| Crystal | Space group | Theory | Permittivity at 633 nm (ε1) | Permittivity at 633 nm (ε2) |
|---|---|---|---|---|
| monoclinic Sr4Ag5Zn2 intermetallic | P2/m | r2SCAN | -11 | 12 |
| Cr2IrC | P63/mmc | r2SCAN | -2.4 | 37 |
| orthorhombic La4Ni3Pt intermetallic | Pmm2 | r2SCAN | -2.2 | 21 |
| hexagonal copper tantalum sulfide CuTaS2 | P63mc | r2SCAN | 14 | 16 |